{"formula": "amorphous gallium zinc oxide with an atomic Ga:Zn ratio of 1:5", "case": "nearest metal to an H on metal at an O vacancy holding two H (charge +2)", "xc": "r2SCAN ΔSCF", "remark": "not checked against measurements; a learned potential made the glass; without the cell's charged background, about 0.2 eV higher per unit of positive charge; some sites include a lasting rearrangement of the glass", "average Ga 2p binding energy shift for 4 sites occupied by Ga, with respect to the Ga average in the defect-free film [eV]": 0.30, "Ga 2p binding energy minus its mean value in the defect-free film (minimum over 4 Ga sites) [eV]": 0.13, "Ga 2p BE shift vs. the defect-free film's Ga mean (highest of 4 sites occupied by Ga) [eV]": 0.45}
{"formula": "amorphous gallium zinc oxide with an atomic Ga:Zn ratio of 2:1", "case": "Ga atom (with a share of the trapped electrons; neighbours O at 1.89, 1.91 and 1.94 Å; nearest metal Ga at 2.72 Å; 1.71 Å from the defect) at an O vacancy (charge 0; the missing O was bonded to 2 Ga and 1 Zn; nearest metals Ga at 1.5 Å, Ga at 1.7 Å, Zn at 2.6 Å, Zn at 3.2 Å and Ga at 3.6 Å)", "xc": "LAK ΔSCF on r2SCAN geometries", "remark": "not checked against measurements; a learned potential made the glass", "ΔEB(Ga 2p) with respect to the pristine-film Ga average [eV]": -0.01}
{"formula": "amorphous Ga2O3", "case": "Ga atom (with a share of the trapped electrons; neighbours O at 1.88, 1.89 and 1.95 Å; nearest metal Ga at 2.41 Å; 2.83 Å from the defect) at interstitial H (charge -1; as a hydroxyl; nearest metals Ga at 2.4 Å, Ga at 2.6 Å, Ga at 2.8 Å, Ga at 2.8 Å and Ga at 2.9 Å)", "xc": "HSE06 ΔSCF on r2SCAN geometries", "remark": "not checked against measurements; a learned potential made the glass; metals trap two of the electrons; without the cell's charged background, about 0.2 eV higher per unit of positive charge", "ΔEB(Ga 2p) with respect to the pristine-film Ga average [eV]": -0.27}